1. GeAsSe (Pnna), sheet, 2 layers: HSE06@PBE calculated minimum direct energy gap 2.622 eV
2. La2BC3 (No. 38): r2SCAN calculated electronic band gap 0.00 eV
3. L12 AlFe3 (111), t_film = 4.2 Å: PBE work function Φ 4.81 eV
4. LiAuCu (No. 74), Al_Li, 12.5% Al substitution: PBE N(E) within ~0.4 eV of E_F 0.328 states/eV per atom
5. TiSeS, sheet: PBEsol ionisation energy 6.10 eV
6. W2MoS3Se3, P_Se (site 3 of 3) in a sheet, 11.1% P substitution: HSE06 calculated largest energy gap near the Fermi level 1.679 eV, calculated HOMO-LUMO energy gap ΔE_HL 0.556 eV, maximum atom-resolved spin moment 0.105 Bohr magnetons
7. rock-salt sodium fluoride (001), t_film = 4.5 Å: PBE ionisation energy 6.76 eV
8. TaNbCN (No. 156): PBEsol lattice constant a 3.232 Å, lattice constant c 5.877 Å